Calculated properties

Calculations on Fe₂NiPtB₄ in Pm, #6 (1/1 superlattice) with PET-OMat-S (machine-learned potential) yield a bulk modulus of 247 GPa. Calculations on HfTiSi<sub>2</sub> in #26 (SL with (m, n) = (1, 1)) with DFT-PBE yield a near-Fermi-level density of states (DOS, window half-width ≈ 0.4 eV) of 0.360 states/eV per atom.